Crystal & Space group & Case & Method & Seebeck coefficient at 300 K and a carrier concentration of 1e+18 cm⁻³ [μV/K] & Seebeck coefficient at 300 K and a carrier concentration of 1e+19 cm⁻³ [μV/K] & Seebeck coefficient at 300 K and a carrier concentration of 1e+20 cm⁻³ [μV/K] & Seebeck coefficient at 300 K and a carrier concentration of 1e+21 cm⁻³ [μV/K] \\
\hline
CaHI & P4/nmm, No. 129 & holes & r²SCAN+SOC & 487 & 292 & 124 & 40 \\
ordered Zr$_{0.75}$Ti$_{0.25}$S$_{2}$ & R-3m, No. 166 & free carriers (electrons) & HSE06+SOC & -455 & -266 & -138 & -57 \\
LiN$_{3}$Si$_{2}$ & Cmc2$_{1}$, No. 36 & free carriers (electrons) & r²SCAN+SOC & -512 & -319 & -171 & -103 \\
N$_{3}$WY & C2/c, No. 15 & free carriers (electrons) & r²SCAN+SOC & -677 & -479 & -284 & -103 \\